Task: estimate the transition-state theory on HSE06-D3(BJ)//r2SCAN+rVV10 result for the reaction N-H* + Cu(hfac)2 → N-Cu(hfac)* + Hhfac (Cu(hfac)2 = bis(hexafluoroacetylacetonato)copper) on amorphous Si3N4 film surface with NH2 and NH site densities of 4.3 and 4.3 nm⁻², respectively (2.33 nm² cell, gas at 10 Pa) (remark: not checked against measurements; a lower, reacted state exists; its edge-sharing tetrahedra may be unusually reactive; one patch of a glass that a learned potential made; the slab has a lower form; with estimated vibrations).
Answer: Arrhenius desorption energy E_des of the gaseous product, T = 250 °C 0.65 eV and base-10 logarithm of the product desorption rate constant in s⁻¹ at 250 °C 11.7

Q: What does transition-state theory on rev-vdW-DF2//r2SCAN+rVV10 give for the reaction O-H* + Ni(dmap)2 → O-Ni(dmap)* + Hdmap (Ni(dmap)2 = bis(1-dimethylamino-2-propoxo)nickel) on methyl-functionalized amorphous SiO2 (model of SiOCH) with 2.8 Si-CH3/nm² and 1.4 OH/nm² (1.45 nm² cell, gas at 10 Pa) (remark: not checked against measurements; one patch of a glass that a learned potential made; the slab may have a lower form)?
A: The Arrhenius desorption energy E_des of the gaseous product, T = 250 °C is 0.87 eV and the base-10 logarithm of the product desorption rate constant in s⁻¹ at 250 °C is 11.1.